PBEsol run on MgAl3 (Pm-3m) finished: resistivity at 300 K = 4.0 μΩ cm
PBEsol run on SrTaPt (P4/nmm) finished: resistivity at 300 K = 35.6 μΩ cm
r2SCAN run on Ru2Ga3 (I4/mmm) finished: resistivity at 300 K = 23.9 μΩ cm
PBEsol run on Sc3Ir2In (P4/mmm) finished: resistivity at 300 K = 19.9 μΩ cm
r2SCAN run on TiZn2 (P-62m) (remark: doubtful) finished: resistivity at 300 K = 45.9 μΩ cm
PBEsol run on Hf4SnC2Se (P-6m2) finished: resistivity at 300 K = 21.5 μΩ cm
PBEsol run on TiTaN (P4/nmm) finished: resistivity at 300 K = 30.7 μΩ cm
PBEsol run on Ru5Ir (P-62m) finished: resistivity at 300 K = 7.8 μΩ cm
r2SCAN run on Zr2Hf3Ir (R-3m), using the Zr2Ti3Ir cell parameters finished: resistivity at 300 K = 36.2 μΩ cm
PBEsol run on niobium gallium carbide (R-3m) finished: resistivity at 300 K = 24.6 μΩ cm
r2SCAN run on ZrMoN2 (P-6) (remark: doubtful) finished: resistivity at 300 K = 47.0 μΩ cm
PBEsol run on CaYPt4Ga2 (P-6m2) finished: resistivity at 300 K = 22.5 μΩ cm